Simulation summary

- unsupported (11-20) nanosheet of 10 cation layers taken from the wurtzite polymorph of GaN (P6_3mc), at +2% biaxial strain, bare: r²SCAN+rVV10 (remark: not checked against measurements) layer-resolved ECoN averaged over both slab faces, cation layer 1 from the surface 3.0, layer-resolved ECoN averaged over both slab faces, cation layer 2 from the surface 4.0, layer-resolved ECoN averaged over both slab faces, cation layer 3 from the surface 4.0, layer-resolved ECoN averaged over both slab faces, cation layer 4 from the surface 4.0, layer-resolved ECoN averaged over both slab faces, cation layer 5 from the surface 4.0
- L21 Ni2TiGa, r2SCAN structure: r2SCAN (remark: the lattice has imaginary phonons at 295 K in one or more functionals) ρλ at constant λ 9.71 ×10⁻¹⁶ Ω m²
- bare Al(111), N atom (in C2H6N; bonded to 2 C, and to 2 Al of the surface) of the adsorbed product of the step SiMe3* → SiMe2* + Me* (earlier: SiMe3(NMe2) dissociates at its bond to NMe2), coverage 0.91 per nm²: r²SCAN on r²SCAN+rVV10 geometries (remark: the product may have lower forms) Bader charge on N in the ground state -1.60 e, Bader atomic charge q(N) in the core-hole final state, hole charge counted -1.38 e, Bader electrons gained by the adsorbate upon core-hole creation (overestimates the charge transfer) 0.39
- gas-phase dissociative ionization e⁻ + Hdmap → CH3CH(CH2)OH + NMe2⁺ + 2 e⁻, parent molecule: 1-dimethylamino-2-propanol: r²SCAN-D4//ωB97X-D3(BJ) (remark: a ground state's spin is unsure; the ion is taken intact, though it has a lower isomer) reaction threshold energy from thermochemistry at 0 K 11.64 eV
- Ce-doped wurtzite Zn0.67Mg0.33O with Ce on 2.08% of cation sites and charge-compensating vacancies on 2.08% of cation sites, stress-free, one quasi-random Zn30Mg16CeO48 cell: PBEsol (remark: not checked against measurements) open-circuit LA velocity along c, vL^D 6.55 km/s
- the gas-phase dissociative ionization e⁻ + B(SiH3) → B + SiH3⁺ + 2 e⁻: CCSD(T)//ωB97X-D3(BJ) (remark: not checked against measurements; a structure keeps a stray imaginary mode) reaction threshold energy from thermochemistry at 0 K 10.62 eV
- Ru(0001) with a (2×2) overlayer of 0.25 ML O in hcp hollow sites, reaction aniline → C6H6N* + H* (by C-H scission, on the surface's metal atoms), 1.01 nm² cell: r²SCAN+rVV10 (remark: not checked against measurements) energy of the adsorbed products relative to the separated reactants, with surface annealing -1.18 eV
- cyclo[CCCHCHCH]/θ-CuAl2(001) (Al-terminated): rev-vdW-DF2 (remark: the surface itself rearranges) net atoms-in-molecules (AIM) charge of the adsorbate -2.29 e, adsorption-induced work function change at a coverage of one adsorbate per 1.46 nm² -0.08 eV, ω_max of the adsorbate (harmonic) 3115 cm-1